Simulation summary

bulk BAs (F-43m) in which Zn substitutes for 6.25% of the B (N_Zn = 2.3×10²¹ cm⁻³), periodic array of neutral dopants, at the undoped r2SCAN lattice, no spin-orbit coupling | r²SCAN (remark: not checked against measurements) | number of mobile holes per impurity atom: 1
ZnSe (F-43m) with Li on 6.25% of the Zn sites (1.4×10²¹ cm⁻³), periodic array of neutral dopants, at the undoped r2SCAN lattice, no spin-orbit coupling | TASK on r2SCAN geometries (remark: not checked against measurements) | number of mobile holes per impurity atom: 1
Si3Ge (P-4m2) with Tl on 3.12% of the Ge sites (3.8×10²⁰ cm⁻³), ordered alloy, periodic array of neutral dopants, at the undoped r2SCAN lattice, no spin-orbit coupling | LAK on r2SCAN geometries (remark: not checked against measurements) | number of mobile holes per impurity atom: 1
2H-WSe2 (P63/mmc) with Zr on 4.17% of the W sites (6.7×10²⁰ cm⁻³), bulk layered crystal, periodic array of neutral dopants, at the undoped r2SCAN+rVV10 lattice, no spin-orbit coupling | LAK on r2SCAN+rVV10 geometries (remark: not checked against measurements; one dopant per cell can't show mixed charge states) | number of mobile holes per impurity atom: 2
C-substituted BAs (F-43m, 1.56% C occupancy on the As site, 5.7×10²⁰ cm⁻³), periodic array of neutral dopants, at the undoped r2SCAN lattice, no spin-orbit coupling | r²SCAN (remark: not checked against measurements) | number of mobile holes per impurity atom: 1
antimony-doped 2H-WS2 (P63/mmc) at a doping level of 7.7×10²⁰ atoms/cm³ (2.08% S-site substitution), bulk layered crystal, periodic array of neutral dopants, at the undoped r2SCAN+rVV10 lattice, no spin-orbit coupling | LAK on r2SCAN+rVV10 geometries (remark: not checked against measurements) | number of mobile holes per impurity atom: 1
P-4m2 phase of Si3Ge with gallium substituted for 0.521% of its silicon atoms (1.9×10²⁰ dopants per cm³), ordered alloy, periodic array of neutral dopants, site beside 2 Si and 2 Ge, at the undoped r2SCAN lattice, site symmetry mm2, no spin-orbit coupling | r²SCAN (remark: not checked against measurements; another form is close in energy, and other methods may prefer it) | number of mobile holes per impurity atom: 1
SiGe (F-43m) with Cd on 6.25% of the Si sites (1.5×10²¹ cm⁻³), ordered alloy, periodic array of neutral dopants, at the undoped r2SCAN lattice, no spin-orbit coupling | r²SCAN (remark: not checked against measurements; one dopant per cell can't show mixed charge states) | number of mobile holes per impurity atom: 2
2H-MoSe2 (P63/mmc) with Sb on 2.08% of the Se sites (6.7×10²⁰ cm⁻³), bulk layered crystal, periodic array of neutral dopants, at the undoped r2SCAN+rVV10 lattice, no spin-orbit coupling | TASK on r2SCAN+rVV10 geometries (remark: not checked against measurements) | number of mobile holes per impurity atom: 1
bulk ZnTe (F-43m) in which Cu substitutes for 6.25% of the Zn (N_Cu = 1.1×10²¹ cm⁻³), periodic array of neutral dopants, at the undoped r2SCAN+rVV10 lattice, no spin-orbit coupling | TASK on r2SCAN geometries (remark: not checked against measurements) | number of mobile holes per impurity atom: 1
heavily magnesium-doped GaAlAs2 (P-4m2) with 12.5% gallium-site substitution (1.4×10²¹ cm⁻³), ordered alloy, periodic array of neutral dopants, at the undoped r2SCAN lattice, no spin-orbit coupling | r²SCAN (remark: not checked against measurements) | number of mobile holes per impurity atom: 1
vanadium-doped 2H-MoS2 (P63/mmc) at a doping level of 5.8×10²⁰ atoms/cm³ (3.12% Mo-site substitution), bulk layered crystal, periodic array of neutral dopants, at the undoped r2SCAN+rVV10 lattice, no spin-orbit coupling | LAK on r2SCAN+rVV10 geometries (remark: not checked against measurements) | number of mobile holes per impurity atom: 1
γ-InSe (R3m) doped with Cd on 2% of the In sites (3.4×10²⁰ cm⁻³), bulk layered crystal, periodic array of neutral dopants, site beside 3 Se and 1 In (in its layer's upper half, along z), at the undoped r2SCAN+rVV10 lattice, site symmetry 3m, no spin-orbit coupling | LAK on r2SCAN+rVV10 geometries (remark: not checked against measurements; another form is close in energy, and other methods may prefer it) | number of mobile holes per impurity atom: 1
Be-substituted AlSb (F-43m, 1.56% Be occupancy on the Al site, 2.7×10²⁰ cm⁻³), periodic array of neutral dopants, at the undoped r2SCAN+rVV10 lattice, no spin-orbit coupling | LAK on r2SCAN geometries (remark: not checked against measurements) | number of mobile holes per impurity atom: 1
c-Si (Fd-3m) at a substitutional Be doping level of 7.7×10²⁰ cm⁻³ (atomic fraction 1.56%), periodic array of neutral dopants, at the undoped r2SCAN lattice, no spin-orbit coupling | LAK on r2SCAN geometries (remark: not checked against measurements) | number of mobile holes per impurity atom: 2
bulk BP (F-43m) in which C substitutes for 6.25% of the P (N_C = 2.7×10²¹ cm⁻³), periodic array of neutral dopants, at the undoped r2SCAN lattice, no spin-orbit coupling | TASK on r2SCAN geometries (remark: not checked against measurements) | number of mobile holes per impurity atom: 1